Simulation summary

2H-molybdenum disulfide, H_i, net spin 1 μB at charge 0 and 0 μB at charge -1 by r2SCAN (remark: this method missed its lab check) -> acceptor ionization energy (0/−) 0.85 eV, Ec − ε(0/−) 0.14 eV